Computed values

r²SCAN+D3(BJ) gives monoclinic CH<sub>7</sub>N<sub>7</sub>O<sub>4</sub> in Pc, No. 7 ((001) biaxial strain, ε<sub>∥</sub> = -3%, ε<sub>⊥</sub> = 0) (remark: doubtful) a mean electron mass of 5.13 electron masses.
r²SCAN gives In4SnTe4 in Pa-3 a mean electron mass of 0.11 electron masses.
GGA-PBEsol gives rhombohedral Be<sub>2</sub>BaNa<sub>2</sub>F<sub>8</sub> in R-3m, No. 166 (with the lattice vectors of Na<sub>2</sub>SrBe<sub>2</sub>F<sub>8</sub>) a mean electron mass of 0.54 electron masses.
LDA predicts that cubic AlN in Fm-3m, No. 225 (-3% axial strain in the [110] direction) has a mean electron mass of 0.37 electron masses.
AM05 gives cubic CaO in Pm-3m, No. 221 a mean electron mass of 0.58 electron masses. When CaO (phase not stated) is measured, the electron mass is 0.68 m_e (700 to 800 K, polaron, Hall mobility).
mBJ gives orthorhombic Nb<sub>2</sub>SbO<sub>7</sub>F in Cmmm, No. 65 ((001) biaxial strain, ε<sub>∥</sub> = +3%, ε<sub>⊥</sub> = 0) a mean electron mass of 0.34 electron masses.
mBEEF predicts that CdSc4Sb4Se in R3m (remark: doubtful) has a mean electron mass of 0.46 electron masses.
rMGGAC gives rocksalt BeO a mean electron mass of 0.44 electron masses.
LDA gives monoclinic Be<sub>2</sub>Ge<sub>2</sub>P<sub>3</sub>Sb in C2, No. 5 (remark: doubtful: the gap is so narrow that the bands may be inverted) a mean electron mass of 0.31 electron masses.
TASK predicts that trigonal V<sub>2</sub>ZrBaO<sub>8</sub> in P-3m1, No. 164 has a mean electron mass of 1.23 electron masses.
GGA-PBEsol gives rhombohedral Al1 Bi3 O6 in R3, #146 (P = 9 GPa) a mean electron mass of 1.03 electron masses.
r²SCAN predicts that In3Al4P4As3 in R3m (at 1.5 GPa) has a mean electron mass of 0.35 electron masses.
r²SCAN+rVV10 predicts that monoclinic C<sub>2</sub>H<sub>8</sub>MnN<sub>2</sub>O<sub>4</sub>Te<sub>2</sub> in P2<sub>1</sub>/c, No. 14 (at p = 8 GPa) has a mean electron mass of 0.62 electron masses.
GGA-PBEsol gives monoclinic Ga<sub>2</sub>Cu<sub>2</sub>S<sub>3</sub>Te in C2, No. 5 a mean electron mass of 0.10 electron masses.
r²SCAN+D3(BJ) gives monoclinic BiSe<sub>2</sub> in C2/m, No. 12 (uniaxial ε_[010] = -3.6%, ε<sub>⊥</sub> = 0) a mean electron mass of 0.23 electron masses.
AK13 predicts that tetragonal Ac<sub>2</sub>ZnO<sub>4</sub> in I4/mmm, No. 139 (under biaxial strain of +1% in the (001) plane) has a mean electron mass of 0.62 electron masses.
GGA-PBEsol predicts that cubic CaSiO<sub>3</sub> perovskite (under biaxial strain of -1.5% in the (001) plane) has a mean electron mass of 0.40 electron masses.
GLLB-SC predicts that cubic HfSi<sub>5</sub>N<sub>8</sub> in F-43m, No. 216 has a mean electron mass of 0.53 electron masses.
LDA predicts that monoclinic Te<sub>2</sub>O<sub>2</sub>SeS in Pm, No. 6 ((001) biaxial strain, ε<sub>∥</sub> = +2%, ε<sub>⊥</sub> = 0) has a mean electron mass of 0.27 electron masses.
HSE gives trigonal SnLi<sub>2</sub>F<sub>6</sub> in P321, No. 150 (under biaxial strain of -1% in the (10-10) plane) (remark: doubtful: the cell isn't fully relaxed) a mean electron mass of 0.75 electron masses.
HSE gives cubic TaAlPb<sub>2</sub>O<sub>6</sub> in Fm-3m, No. 225 a mean electron mass of 0.27 electron masses.
r²SCAN gives orthorhombic WHf<sub>3</sub>N<sub>6</sub> in Cmc2<sub>1</sub>, No. 36 a mean electron mass of 0.85 electron masses.
HSE06+D3 predicts that hexagonal ordered W<sub>0.25</sub>Mo<sub>0.75</sub>Se<sub>2</sub> in P-6m2, No. 187 ((0001) biaxial strain, ε<sub>∥</sub> = -3%, ε<sub>⊥</sub> = 0) has a mean electron mass of 0.42 electron masses.
r²SCAN+D3(BJ) predicts that monoclinic ordered BiSe<sub>1.75</sub>S<sub>0.25</sub> in Cm, No. 8 (remark: doubtful) has a mean electron mass of 0.24 electron masses.
MS-PBEl gives tetragonal Ga<sub>2</sub>Se<sub>2</sub>Te in I4<sub>1</sub>md, No. 109 (remark: doubtful) a mean electron mass of 0.19 electron masses.
LDA gives triclinic C<sub>14</sub>H<sub>12</sub>O<sub>8</sub>S<sub>4</sub> in P-1, No. 2 a mean electron mass of 3.07 electron masses.
HSE gives tetragonal Sr<sub>2</sub>Ba<sub>2</sub>Se<sub>3</sub>Te in I4/mmm, No. 139 a mean electron mass of 0.39 electron masses.
r²SCAN gives tetragonal Hf<sub>4</sub>Ba<sub>5</sub>O<sub>13</sub> in I4/mmm, No. 139 (+2% axial strain in the [001] direction) a mean electron mass of 0.86 electron masses.
r²SCAN gives monoclinic ordered Cs<sub>0.5</sub>Li<sub>0.5</sub>O in C2/c, No. 15 (remark: doubtful) a mean electron mass of 1.64 electron masses.
r²SCAN gives monoclinic TiCdBaSe<sub>4</sub> in P2<sub>1</sub>/m, No. 11 ((100) biaxial strain, ε<sub>∥</sub> = +2%, ε<sub>⊥</sub> = 0) (remark: doubtful) a mean electron mass of 1.71 electron masses.
BLYP+D3 predicts that rhombohedral KClF<sub>6</sub> in R-3m, No. 166 (under biaxial strain of +0.8% in the (11-20) plane) (remark: doubtful) has a mean electron mass of 1.49 electron masses.
LDA gives LiH3NCl in P21 a mean electron mass of 0.51 electron masses.